DFT results

formula; symmetry; system; functional; V/N [Å³ per atom]
Ga2InSe2Te; P3m1; (0001)-plane biaxial strain: +3.6%; rVV10; 30.5
Ge7SiSn2; Cm; -; GFN1-xTB (tight binding); 25.4